{"compound": "AsP", "system": "slab cut parallel to the (11-20) plane, about 9 Å thick, with Ge for the outermost As", "method": "DFT-r2SCAN", "work function [eV]": 4.89}